First-principles data

When As on Ga's site in zinc-blende GaAs (F-43m) (net spin 0 μB at charge +2 and 1 μB at charge +1) is calculated with r2SCAN meta-GGA (remark: such energies were too low in their lab check), the vertical luminescence energy for conduction-band electron capture, initial defect charge +2 is 0.60 eV, the vertical photoionisation energy for electron release from charge state +1 is 0.89 eV, the vertical luminescence energy for valence-band hole capture, initial defect charge +1 is 0.07 eV and the vertical excitation energy from the VBM to the defect level, initial charge state +2 is 0.36 eV.
We ran r2SCAN meta-GGA on S incorporated on the O sublattice (SO) in α-quartz silicon(IV) oxide (P3_221, no. 154) (ground-state structure at each charge state q) (remark: not checked against measurements) and found that its relaxation volume in charge state +1 with the Fermi level at the valence band maximum is 12.3 Å3 and its Ω_rel for q = +1 with E_F at the conduction-band minimum is 27.2 Å3.
When non-polar orthorhombic (Pbcn) HfO2 with uncompensated vacancies on 6.25% of the O sites (Hf32O60 supercell, cell shape and volume relaxed to zero stress) is calculated with DFT (PBEsol) (remark: not checked against measurements), the relative energy with respect to the ferroelectric Pca2_1 phase is 98.7 meV per formula unit.
We ran ωB97M(2)//PBE0-D3(BJ) on the gas-phase reaction SiCl(NMe2)3 → SiCl(NMe2)2 + NMe2 (remark: not checked against measurements) and found that its bond dissociation energy at 298 K (as an enthalpy) is 417.9 kJ mol⁻¹.